Computed values

Si, substitutional platinum adjacent to the fluorine interstitial (Pt_{Si}–F_{i}), charge 0, spin 1/2, about Cs symmetry, nucleus: Si with 3 Si at 2.34 to 2.36 Å and 1 Pt at 2.35 Å, 2.35 Å from the atom with the most spin, mean of 2 alike by PBEsol on HSE06 geometries (remark: not a gapped ground state in this method; sensitive to the k-mesh; rough, as it's sensitive to the k-mesh; the isotropic part lacks core polarization) => isotropic hyperfine constant a(²⁹Si) -44.0 MHz, ²⁹Si anisotropic hyperfine parameter b (with A∥ = a + 2b) -10.7 MHz
Ti5O9 (P-1) by RPBE//rev-vdW-DF2 (remark: not checked against measurements; its phonons are doubtful; open d shells are described poorly without a U) => heat of formation at 298 K from solid titanium and O2 gas at 1 bar, with harmonic phonons -2.784 eV atom⁻¹
gaseous Ga(NMe3), name: (trimethylamine)gallium by B2GP-PLYP-D3(BJ)//ωB97X-D3(BJ) (remark: not checked against measurements) => IP_vert 4.71 eV, adiabatic ionization energy 4.64 eV
a-In–Ga–Zn–O with cation ratio In:Ga:Zn = 4:2:3, Zn atom (bonded to 4 O; 3.91 Å from the defect) at an O vacancy holding two H (charge +2; as one H on metal and a hydroxyl; the missing O was bonded to 2 In and 2 Ga; nearest metals Ga at 1.8 Å, Ga at 2.2 Å, In at 2.4 Å, In at 2.5 Å and Zn at 3.5 Å) by r2SCAN (remark: not checked against measurements; a learned potential made the glass; without the cell's charged background, about 0.2 eV higher per unit of positive charge; with the core hole its sign may differ) => Zn 1s binding energy shift without final-state effects, relative to the Zn average in the defect-free film -0.06 eV, initial-state ΔBE(Zn 1s) vs. the same atom without the defect 0.14 eV
amorphous Al2O3 with 7.2 OH/nm², reaction EtSH → SEt* + H* (by S-H scission; EtSH = ethanethiol), 1.11 nm² cell by optB88-vdW//r2SCAN+rVV10 (remark: r2SCAN+rVV10 missed its lab check on barriers; one patch of a glass that a learned potential made; the slab has a lower form) => activation barrier from the adsorbed state 0.69 eV, transition-state energy relative to the separated reactants -0.21 eV
HfZrO4 (Pc, monoclinic), carbon on the oxygen site adjacent to an oxygen monovacancy (C_{O}–V_{O}), an ordered alloy, in its lowest form at each charge by HSE06 (remark: its two charges lie on unlike sites or axes; not checked against measurements) => E(2+/0) - E_VBM 2.96 eV, pressure derivative of the (+2/0) level position above the valence-band maximum 1 meV/GPa, shift per unit pressure of the (+2/0) trap depth measured from the conduction band edge, E_C − E_T 10 meV/GPa
MoS2 monolayer, one impact of a neutral 25 eV H atom, incident along the normal, on a line that passes 1.44 Å from S at the top and 1.89 Å from S at the top, slab at 0 K by r2SCAN molecular dynamics (remark: not checked against measurements; one trajectory, not a mean) => exit angle of the transmitted H (from the normal) 7 degrees, scattering angle of the transmitted H (from its incident direction) 7 degrees
P42/nmc La:ZrO2 (12.5% La on the cation sublattice, 3.12% compensating V_O on the O sublattice, dopants filling adjacent (010) cation planes in sequence, indexed in the polar-phase cell), stress-free, Zr28La4O62 cell by PBEsol (remark: the same calculation in r2SCAN+rVV10 missed its lab check; the tetragonal cell is distorted, and is tetragonal only on average) => average low-frequency dielectric constant at constant strain 29.8, minimum principal static dielectric constant (clamped, constant strain) 25.4, intermediate principal component of the static permittivity tensor (clamped) 30.3, highest principal component of the static clamped-strain permittivity 33.6
the reaction RuH2(PF3)4* → RuH2(PF3)3* + PF3* on Ru(0001) precovered with 5.7 CO per nm², 1.59 nm² cell by RPBE//rev-vdW-DF2 (remark: further bonds break past the saddle; the top lies below the separated reactants or products) => reverse barrier referenced to the products adsorbed separately 2.15 eV, E_TS relative to the gas-phase reactant 1.90 eV
(001)Si/SiO2 structure (model no. 3), O atom (bonded to 2 Si at 1.63 to 1.64 Å with an angle of 132°; 2.5 Å from the defect's centre; 2.8 Å into the amorphous SiO2 from the interface) at an O vacancy (charge 0; 2.7 Å into the amorphous SiO2 from the interface) in a stack by HSE06 ΔSCF (remark: atoms' shifts narrowly missed their lab check; one small model of the interface) => O 1s core-electron binding energy shift (ΔCEBE), zeroed at the interior average of the amorphous SiO2 film without the defect -0.49 eV
intermediate species in the vapor-phase ligand exchange of HfF4 with AlH(CH3)2 producing HfHF3 and Al(CH3)2F, singlet, with both the old and the new bonds by PW6B95-D3(BJ)//ωB97X-D3(BJ) (remark: not checked against measurements) => H(298 K) − ΣH(free reactants, 298 K) -122.4 kJ mol⁻¹
low-density non-crystalline InGaZnO4 (mass density 5.53 g/cm³), O atom (bonded to 2 In, 1 Ga and 1 Zn; 3.50 Å from the defect) at an O vacancy (charge 0; the missing O was bonded to 2 In and 1 Ga; nearest metals In at 1.5 Å, In at 2.0 Å, Ga at 2.9 Å, Ga at 3.2 Å and In at 3.2 Å) by LAK on r2SCAN geometries (remark: such values missed their lab check; a learned potential made the glass; the sign means little, as η is near 1) => electric quadrupole coupling constant C_Q of the O-17 nucleus -2.78 MHz
TaSi2 (P6222, hexagonal), Sn substituting for Si at the (0001) stacking fault, with a shift of 1/6[2-1-10] by r2SCAN (remark: not checked against measurements) => ΔE_seg (site adjacent to the fault plane, nearest position, negative = segregation favored) -0.147 eV, ΔE_seg (most favorable site near the fault, negative = segregation favored) -0.333 eV, change in fault energy per 1% of sites, estimated for a dilute random solid solution 0.7 mJ/m²
TiSi2 (Fddd, orthorhombic), O_{i} diffusion, with a the shortest axis and c the longest, in the slowest direction, along [010] by PBEsol + harmonic transition-state theory on rescaled r2SCAN geometries and vibrations (remark: not checked against measurements; reaching this path from the most stable site may cost more) => log₁₀ D (D in m²/s) at 100 °C -13.6, log₁₀ D (D in m²/s) at 400 °C -10.5, log₁₀ D (D in m²/s) at 800 °C -9.1, diffusion E_a (local Arrhenius slope, 400 °C) 0.51 eV, log10 of the diffusion pre-exponential factor D_0 (m²/s) at 400 °C -6.7
Zn2SnO4 (P4122), Sr on Sn's site by DD-RSH-CAM (remark: this charge state isn't settled) => distance between Sr and its nearest neighbor O in the +3 charge state 2.36 angstrom, off-center displacement of Sr (charge state +3) 1.58 angstrom, distance between Sr and its nearest neighbor O in the +2 charge state 2.26 angstrom, off-center displacement of Sr (charge state +2) 2.09 angstrom, distance between Sr and its nearest neighbor O in the 0 charge state 2.30 angstrom, off-center displacement of Sr (charge state 0) 0.26 angstrom
O at the Σ11 (332)[1-10] symmetric tilt grain boundary in bcc Mo, substituting on the most open Mo site, one solute atom per 0.93 nm² by r2SCAN (remark: this method missed its lab check; the solute relaxes over 1 Å off that site) => energy of the segregated solute minus that of the solute on an interstitial site in bulk Mo -1.05 eV
CH3-terminated amorphous SiO2 (4.1 Si-CH3 nm⁻²), Cl atom (bonded to Hf; Cl-Hf 2.32 Å; one of 2 alike) of intact adsorbed HfCl4, coverage 0.69 per nm² by PBEsol ΔSCF on r2SCAN+rVV10 geometries (remark: not checked against measurements; one small patch, and a learned potential made the glass; at best metastable, as a reacted form is lower) => Cl 2p3/2 core-level shift (CLS) from the line of Cl bound to Hf in gas-phase HfCl4 -2.47 eV
native copper oxide, modeled as Cu2O(100) with 5.6 bridging OH groups per nm², versus amorphous SiO2 with 4.1 OH groups per nm², initial uptake of HfCl4 after the inhibitor trimethoxy(propyl)silane (100 Pa; a layer with a one-molecule gap in each cell wherever it stays), precursor at 10 Pa by transition-state theory on HSE06-D3(BJ)//r2SCAN+rVV10 (no better than guessing on published processes) (remark: r2SCAN+rVV10 missed its lab check on sticking probabilities; first steps on ideal surfaces, not a film's selectivity; one patch of a glass that a learned potential made; the slab has a lower form; this approach missed its lab check on selectivity) => orders of magnitude in uptake-rate ratio, oxidized Cu over SiO2, at 150 °C 0.0, orders of magnitude in uptake-rate ratio, oxidized Cu over SiO2, at 250 °C 0.0, orders of magnitude in uptake-rate ratio, oxidized Cu over SiO2, at 350 °C 0.0
CoCl2 (10-14), reaction Co(py)2* + 2 Cl* → Co vacancy + CoCl2(py)2(g) (py = pyridine) at a top Co atom (originally bonded to 5 Cl), 1.49 nm² cell by rev-vdW-DF2//r2SCAN+rVV10 (remark: not checked against measurements) => E_des(etch product) 1.49 eV
bare TiN(100), reaction [C2H3O2]* + MoCl5 → Cl* + [C2H3O2]MoCl4* at a full inhibitor layer of acetic acid (bound by AcOH → C2H3O2* + ½ H2; 5.6 per nm²), 1.78 nm² cell, gas at 10 Pa by transition-state theory on r2SCAN+rVV10 (remark: not checked against measurements; each molecule is taken to wait as the bound ion; from a constrained structure, not a true saddle; the adsorbed precursor is ionized, so this holds only at about one per cell; with estimated vibrations) => Arrhenius activation energy for reaction from the adsorbed state (400 °C) 0.73 eV, log₁₀ of the Arrhenius prefactor for the surface reaction starting from the adsorbed state, in s⁻¹, at 400 °C 10.8, log10 of the first-order rate constant for reaction of the adsorbed species, in s⁻¹, at 400 °C 5.3, log10 of the forward rate per site in s⁻¹ at 400 °C, ignoring the reverse reaction 4.1
inward migration of atomic carbon at the (110) surface of tungsten, 1.8 C atoms/nm², from its most stable site on the surface to that up to 2.15 Å deep by RPBE on rescaled rev-vdW-DF2 geometries => E_a (overall, without ZPE) 2.27 eV
nickel atom replacing tungsten in a free-standing 2H-WS2 monolayer by r2SCAN+rVV10 + SOC (remark: such values missed their lab check) => E(+/0) - E_VBM 0.01 eV, E_CBM - E(+/0) 1.70 eV, Fermi-level position of the +1/0 charge-state transition, with the vacuum level as zero -5.71 eV, E(0/−) - E_VBM 1.13 eV, E_CBM - E(0/−) 0.58 eV, Fermi-level position of the 0/-1 charge-state transition, with the vacuum level as zero -4.59 eV
layered hexagonal (held flat) Al0.67Sc0.33N with Y on 12.5% of the cation sites, stress-free, one quasi-random Al26Sc16Y6N48 cell by r2SCAN+rVV10 => volume/cation 23.63 Å³, ratio of lattice constants c/a 1.260
the aqueous cleavage of the Si-O bond of Si(OH)2F-OSiH3 (a cluster model of SiO2) by HF2⁻, 3 further explicit waters, etchant at 1 mol/L, associative path by LC-ωPBE-D3(BJ)/SMD//B3LYP-D4 (remark: this method missed its lab check) => Gibbs free energy of the reactant complex relative to the separated reactants at 25 °C 10.2 kJ mol⁻¹, relative Gibbs energy of TS1 (Si-F formation, 25 °C, separated reactants taken as zero) 34.8 kJ mol⁻¹, G(adduct intermediate) − G(separated reactants) at 25 °C 10.2 kJ mol⁻¹, relative Gibbs energy of TS2 (Si-O cleavage and H transfer, 25 °C, separated reactants = 0) 46.3 kJ mol⁻¹, Gibbs free energy of the product complex relative to the separated reactants at 25 °C 15.6 kJ mol⁻¹